First-principles data

Within r²SCAN+rVV10, the band of the symmetric Si-H stretch of SiH2 bonded to Cl and Ge (one mode per cell) at the reacting site after the step SiH3Cl(g) → SiH2Cl* + H* (at neighbouring atoms of two dimers in one row (bare Si and bare Ge)) on adsorbate-free Si(001)-(2x1) (2.4 nm² cell) (remark: the product may have lower forms) is found to have a harmonic wavenumber of 2212 cm-1, an anharmonic wavenumber (Morse estimate) of 2132 cm-1 and a harmonic wavenumber with D in place of H of 1582 cm-1.
Within DFT (PBEsol), the band of the C-C stretch of CH2 bonded to C and Si (mixed with the C-C stretch of CH3 bonded to C; rock of CH3 bonded to C; one mode per cell) at the reacting site after the step O-H* + O-Si(nPr)Cl2* → (O)2Si(nPr)Cl* + HCl (earlier: Si(nPr)Cl3 binds at O-H and loses Cl as HCl) on amorphous SiO2 surface model (OH coverage = 4.1 nm⁻²) (1.5 nm² cell) (remark: such values missed their lab check in r2SCAN+rVV10; one small patch, and a learned potential made the glass; the product may have lower forms) is found to have a harmonic wavenumber of 895 cm-1.
The band of the symmetric Mo-O stretch of O bonded to Hf and Mo (one mode per cell) at the reacting site after the step O-H* + MoO2Cl2 → O-MoO2Cl* + HCl on hydroxylated monoclinic HfO2(-111) with terminal and bridging OH densities of 2.3 and 2.3 nm⁻² respectively (1.3 nm² cell) was studied in DFT (PBEsol) (remark: such values missed their lab check in r2SCAN+rVV10; the product may have lower forms), where its harmonic wavenumber equals 863 cm-1.
The band of the bend of NH bonded to Mo and Si (mixed with the Mo-N stretch of N bonded to C and Mo; one mode per cell) at the reacting site after the step N-H* + Mo(NtBu)2(NMe2)2 → N-Mo(NtBu)2(NMe2)* + HNMe2 on β-Si3N4(0001) with NH2 and NH coverages of 6.0 and 6.0 nm⁻² (1.5 nm² cell) was studied in DFT (PBEsol) (remark: such values missed their lab check in r2SCAN+rVV10; the product may have lower forms), where its harmonic wavenumber equals 1105 cm-1.